Calculated properties

[rev-vdW-DF2 with HSE06 band edges] monoclinic HfO2 [P21/c], Au on Hf's site, with the pure elements as reservoirs (remark: not checked against measurements): energy of defect formation with the Fermi level at the gap centre = 11.10 eV, stable charge state q at midgap E_F = -1 e
[rev-vdW-DF2 with HSE06 band edges] InAl7N8 [Cm], Ge on In's site, an ordered alloy, with the pure elements as reservoirs (remark: not checked against measurements): energy of defect formation with the Fermi level at the gap centre = -1.42 eV, stable charge state q at midgap E_F = 1 e
[r2SCAN with HSE06 band edges] hexagonal La2O3 [P-3m1], Ni on La's site, with the pure elements as reservoirs (remark: not checked against measurements): energy of defect formation with the Fermi level at the gap centre = 7.27 eV, stable charge state q at midgap E_F = -1 e
[r2SCAN with HSE06 band edges] β-Si3N4 [P63/m], Ta on Si's site, with the pure elements as reservoirs (remark: not checked against measurements): energy of defect formation with the Fermi level at the gap centre = 2.51 eV, stable charge state q at midgap E_F = 1 e
[HSE06 hybrid DFT] In3AlAs4 [P-43m], Ru on Al's site, an ordered alloy, with the pure elements as reservoirs (remark: a hybrid suits this metal reservoir poorly; not checked against measurements): energy of defect formation with the Fermi level at the gap centre = 2.29 eV, stable charge state q at midgap E_F = 1 e, defect formation energy at the valence band maximum (q = +1) = 1.77 eV, defect formation energy at the valence band maximum (q = 0) = 2.51 eV
[r2SCAN with HSE06 band edges] alpha-alumina [R-3c, no. 167], S substituting for O, with the pure elements as reservoirs (remark: not checked against measurements): energy of defect formation with the Fermi level at the gap centre = 7.03 eV, stable charge state q at midgap E_F = 0.00 e
[rev-vdW-DF2 with HSE06 band edges] h-BN [P63/mmc], Bi on B's site, with the pure elements as reservoirs (remark: not converged with the cell's size; not checked against measurements): energy of defect formation with the Fermi level at the gap centre = 7.44 eV, stable charge state q at midgap E_F = 0.00 e
[rev-vdW-DF2 with HSE06 band edges] Zn4SeS3 [P-43m, no. 215], As substituting for Se, an ordered alloy, with the pure elements as reservoirs (remark: not checked against measurements): energy of defect formation with the Fermi level at the gap centre = 1.77 eV, stable charge state q at midgap E_F = -1 e
[r2SCAN with HSE06 band edges] 4H-SiC [P63mc], Se on C's site, on the 2b site with 4 Si neighbours at a mean 1.88 Å, with the pure elements as reservoirs (remark: not converged with the cell's size; not checked against measurements): energy of defect formation with the Fermi level at the gap centre = 3.46 eV, stable charge state q at midgap E_F = 2 e
[HSE06 hybrid DFT] sinoite (disilicon dinitride oxide), P substituting for N, with the pure elements as reservoirs (remark: not checked against measurements): energy of defect formation with the Fermi level at the gap centre = 4.09 eV, stable charge state q at midgap E_F = 0.00 e, defect formation energy at the valence band maximum (q = +1) = 3.29 eV, defect formation energy at the valence band maximum (q = 0) = 4.09 eV, defect formation energy at the valence band maximum (q = -2) = 15.53 eV
[r2SCAN with HSE06 band edges] Al7ScN8 [Cm, no. 8], W substituting for Al, an ordered alloy, on the 2a site with 4 N neighbours at a mean 1.91 Å, with the pure elements as reservoirs (remark: not checked against measurements): energy of defect formation with the Fermi level at the gap centre = 4.60 eV, stable charge state q at midgap E_F = 1 e
[HSE06 hybrid DFT] wurtzite indium nitride, Cl substituting for N, with the pure elements as reservoirs (remark: an unsure finite-size correction; not checked against measurements): energy of defect formation with the Fermi level at the gap centre = -2.42 eV, stable charge state q at midgap E_F = 2 e, defect formation energy at the valence band maximum (q = +2) = -3.10 eV
[r2SCAN with HSE06 band edges] diamond cubic silicon, vanadium substitutional, with the pure elements as reservoirs (remark: not checked against measurements): energy of defect formation with the Fermi level at the gap centre = 2.49 eV, stable charge state q at midgap E_F = -1 e
[rev-vdW-DF2 with HSE06 band edges] MgAl2O4 spinel [Fd-3m], La on Mg's site, with the pure elements as reservoirs (remark: not checked against measurements): energy of defect formation with the Fermi level at the gap centre = 1.15 eV, stable charge state q at midgap E_F = 1 e
[rev-vdW-DF2 with HSE06 band edges] zincblende gallium arsenide, Bi substituting for Ga, with the pure elements as reservoirs (remark: not checked against measurements): energy of defect formation with the Fermi level at the gap centre = 2.45 eV, stable charge state q at midgap E_F = 1 e
[r2SCAN+rVV10 with HSE06 band edges] sphalerite zinc telluride, La substituting for Zn, with the pure elements as reservoirs (remark: not checked against measurements): energy of defect formation with the Fermi level at the gap centre = -0.96 eV, stable charge state q at midgap E_F = 1 e
[r2SCAN+rVV10 with HSE06 band edges] gallium antimonide-I, C substituting for Ga, with the pure elements as reservoirs (remark: an unsure finite-size correction; a lower state may be missing; not checked against measurements): energy of defect formation with the Fermi level at the gap centre = 4.52 eV, stable charge state q at midgap E_F = 0.00 e
[HSE06 hybrid DFT] α-gallium oxide [R-3c, no. 167], Li in an interstitial position, with the pure elements as reservoirs (remark: a lower state may be missing; not checked against measurements): energy of defect formation with the Fermi level at the gap centre = -1.80 eV, stable charge state q at midgap E_F = 1 e, defect formation energy at the valence band maximum (q = +1) = -4.12 eV
[rev-vdW-DF2 with HSE06 band edges] diamond-cubic germanium [Fd-3m, no. 227], Co in an interstitial position, with the pure elements as reservoirs (remark: an unsure finite-size correction; a lower state may be missing; not checked against measurements): energy of defect formation with the Fermi level at the gap centre = 2.29 eV, stable charge state q at midgap E_F = 0.00 e
[rev-vdW-DF2 with HSE06 band edges] ZnInGaO4 [R3m], Er on Ga's site, with the pure elements as reservoirs (remark: the guest's 4f shell is frozen; not checked against measurements): energy of defect formation with the Fermi level at the gap centre = -2.86 eV, stable charge state q at midgap E_F = 0.00 e
[r2SCAN with HSE06 band edges] tetragonal barium titanate [P4mm, no. 99], H in an interstitial position, with the pure elements as reservoirs (remark: the perfect host is probably unstable at 0 K; a lower state may be missing; not checked against measurements): energy of defect formation with the Fermi level at the gap centre = -0.47 eV, stable charge state q at midgap E_F = 1 e
[HSE06 hybrid DFT] zincblende GeSi, Pd in an interstitial position, with the pure elements as reservoirs (remark: a lower state may be missing; a hybrid suits this metal reservoir poorly; not checked against measurements): energy of defect formation with the Fermi level at the gap centre = 0.58 eV, stable charge state q at midgap E_F = 0.00 e, defect formation energy at the valence band maximum (q = 0) = 0.58 eV
[HSE06 hybrid DFT] GeAsSe [Pnna, no. 52], Na in an interstitial position, with the pure elements as reservoirs (remark: a lower state may be missing; not checked against measurements): energy of defect formation with the Fermi level at the gap centre = -1.05 eV, stable charge state q at midgap E_F = 1 e, defect formation energy at the valence band maximum (q = +1) = -2.21 eV
[rev-vdW-DF2 with HSE06 band edges] alpha-SnO [P4/nmm], Sb on Sn's site, with the pure elements as reservoirs (remark: an unsure finite-size correction; not checked against measurements): energy of defect formation with the Fermi level at the gap centre = 0.98 eV, stable charge state q at midgap E_F = 1 e